{"compound": "wurtzite Al0.67Sc0.33N containing 2.08 at.% indium relative to total cations", "system": "0 GPa, one Al31Sc16InN48 quasirandom supercell, spatially uniform +P to −P switching through P6_3/mmc", "method": "r2SCAN+rVV10", "remark": "this method missed its lab check; real films switch at far lower fields", "intrinsic coercive field from the maximum slope of the switching path, forward [MV/cm]": 12.7, "intrinsic coercive field from the maximum slope of the switching path, backward [MV/cm]": 12.5}
{"compound": "Y,F-codoped polar orthorhombic HfO2 (Pca2₁) with Y on 12.5% of cation sites and F on 6.25% of anion sites", "system": "σ = 0, Hf28Y4O60F4 SQS (one configuration), homogeneous P reversal through P4_2/nmc", "method": "r2SCAN+rVV10", "remark": "this method missed its lab check; real films switch at far lower fields", "intrinsic coercive field from the maximum slope of the switching path, forward [MV/cm]": 17.9, "intrinsic coercive field from the maximum slope of the switching path, backward [MV/cm]": 14.9}
{"compound": "Y-doped polar orthorhombic HfO2 (Pca2₁) with Y on 12.5% of cation sites and charge-compensating vacancies on 3.12% of O sites", "system": "σ = 0, Hf28Y4O62 SQS (one configuration), homogeneous P reversal through Pbcm, O anions traversing the metal planes", "method": "r2SCAN+rVV10", "remark": "this method missed its lab check; real films switch at far lower fields", "intrinsic coercive field from the maximum slope of the switching path, forward [MV/cm]": 22.7, "intrinsic coercive field from the maximum slope of the switching path, backward [MV/cm]": 29.8}
{"compound": "Hf0.5Zr0.5O2 in the polar orthorhombic Pca2_1 structure with La replacing 3.12% and Ga replacing 3.12% of the cations, charge-balanced by vacancies on 1.56% of the O sites", "system": "σ = 0, Hf15Zr15LaGaO63 SQS (one configuration), homogeneous P reversal through Pbcm, O anions traversing the metal planes", "method": "PBEsol", "remark": "the same calculation in r2SCAN+rVV10 missed its lab check; real films switch at far lower fields", "intrinsic coercive field from the maximum slope of the switching path, forward [MV/cm]": 16.1, "intrinsic coercive field from the maximum slope of the switching path, backward [MV/cm]": 15.7}